[r2SCAN] Ag2InAlO4 (space group P-3m1): enthalpy of formation = -1.6 eV per atom
[r²SCAN+rVV10] RbIn3As2Te2 (space group I-4m2): enthalpy of formation = -0.6 eV per atom
[r²SCAN+rVV10] Ba2O(N3)F (space group C2/c): enthalpy of formation = -1.9 eV per atom
[r2SCAN] aluminum zirconium fluoride (AlZrF7) (space group P2_1/c): enthalpy of formation = -4.0 eV per atom